First-principles data

crystal & case & theory & remark & result \\
\hline
amorphous ternary oxide containing indium and gallium in a mole ratio of 2 to 1 & In atom (neighbours O at 2.13, 2.13, 2.16, 2.19, 2.25 and 2.29 Å; nearest metal Ga at 3.08 Å), defect-free, quenched sample 6 & LAK ΔSCF on r2SCAN geometries & not checked against measurements; a learned potential made the glass & ΔE$_{B}$(In 3d) with respect to the pristine-film In average -0.27 eV \\
low-density non-crystalline InGaZnO$_{4}$ (mass density 5.53 g/cm³) & In atom (with a share of the trapped electrons; neighbours O at 2.09, 2.23, 2.31 and 2.42 Å; nearest metal Zn at 2.79 Å; 1.69 Å from the defect) at an O vacancy with one H 2.7 Å away (charge -1; as H on metal; the missing O was bonded to 2 In and 1 Zn; the metals nearest to the vacant site are Zn at 1.7 Å, In at 1.7 Å, In at 2.3 Å, Zn at 3.2 Å and In at 3.3 Å) & HSE06 ΔSCF on r2SCAN geometries & not checked against measurements; a learned potential made the glass; metals trap two of the electrons, and in HSE06 such forms are almost never as stable as charge +1; without the cell's charged background, about 0.2 eV higher per unit of positive charge & ΔE$_{B}$(In 3d) with respect to the pristine-film In average -0.58 eV \\
all-amorphous HfO$_{2}$-on-In$_{2}$O$_{3}$ stack & In atom (bonded to 5 O at 2.07 to 2.24 Å; 3.1 Å from the defect's centre; 3.3 Å into the amorphous In2O3 from the interface) at an O vacancy with added N (charge +4; spin moment 1 μB; 0.3 Å into the amorphous In2O3 from the interface) in a stack & PBEsol ΔSCF on HSE06 geometries & atoms' shifts narrowly missed their lab check; one small model of the interface; the mean of any spin-split line; includes a wider rearrangement of the stack; atoms move off their sites & ΔBE (In 3d, same atom, with defect minus without) 0.80 eV \\
amorphous multicomponent oxide with In, Ga and Zn cations in a mole ratio of 5:1:3 & In atom (with a share of the trapped electrons; neighbours O at 2.08, 2.10, 2.14 and 2.25 Å; nearest metal In at 2.84 Å; 4.87 Å from the defect) at interstitial H (charge -1; as a hydroxyl; nearest metals In at 2.5 Å, In at 2.5 Å, Zn at 2.5 Å, In at 2.6 Å and In at 2.7 Å) & LAK ΔSCF on r2SCAN geometries & not checked against measurements; a learned potential made the glass; it may ionize in a larger cell; metals trap two of the electrons, and in HSE06 such forms are almost never as stable as charge +1; includes a lasting rearrangement of the glass; without the cell's charged background, about 0.2 eV higher per unit of positive charge & ΔE$_{B}$(In 3d) with respect to the pristine-film In average -0.92 eV \\